Simulation summary

compound, symmetry, theory, bulk elastic modulus [GPa], expt.
BaPbMnTiO6, R3m, r²SCAN+U, 108, -
SnTa2MoS6, P6322, PBEsol, 73, -
intermetallic ScZrCu2, Fm-3m, r2SCAN, 111, -
niobium molybdenum oxide (NbMoO4), P212121, r²SCAN+U, 179, -
indium tin antimonide (InSn4Sb5), R3m, r²SCAN+rVV10, 44, -
IrBO3, R-3c, r2SCAN, 245, -
Al2CO, Pna21, r2SCAN, 165, -
strontium titanium oxide (Sr3Ti2O6), Imm2, r2SCAN, 132, -
intermetallic Li2PdGa, F-43m, r2SCAN, 75, -
Ga7AlSb4As4, P2, r²SCAN+rVV10, 65, -
In8AsO8, Fm-3m, PBEsol, 93, -
vacancy-ordered double perovskite cesium hexaiodoplatinate(IV), -, r²SCAN+rVV10, 15, -
ScNb2MoC3H, R3m, PBEsol, 242, -
V3GaB8, P-6m2, PBEsol, 224, -
copper tantalum vanadium oxide (CuTaVO6), P21/c, r2SCAN, 123, -
silver zinc iodide (Ag2ZnI4), I-4, r2SCAN, 17, -
magnesium cadmium telluride (Mg2CdTe3), Imm2, r²SCAN+rVV10, 40, -
niobium subnitride (Nb2N), Pbcn, r2SCAN, 269, -
Ba2Sr2Ga3Al3O12Te, P23, r2SCAN, 82, -
kesterite Cu2ZnGeTe4, -, r2SCAN, 54, -
bismuth iodate sulfate (Bi(IO3)(SO4)), P21/c, r²SCAN+rVV10, 58, -
magnesium sulfide (MgS2), Pnnm, r2SCAN, 65, -
ThPo4Te, Cmcm, r²SCAN+D4, 17, -
scandium(II) oxide (ScO), P63/mmc, PBEsol, 193, -
intermetallic Ru2ZrSn, Fm-3m, r2SCAN, 209, -
intermetallic IrPtGa3, P-4c2, r2SCAN, 154, -
ScMn3Co8Si4, Pm-3m, r2SCAN, 220, -
LaMg5Sb9Se9S11, Cm, r2SCAN, 23, -
LiTi2CO2, P-3m1, r2SCAN, 170, -
rubidium indium antimonide (Rb8In27Sb19), C2, r²SCAN+rVV10, 35, -
Mg4VO5, I4/mmm, r²SCAN+U, 171, -
beta-MnO2, P42/mnm, r2SCAN, 256, "bulk modulus 260 GPa (pyrolusite, isothermal)"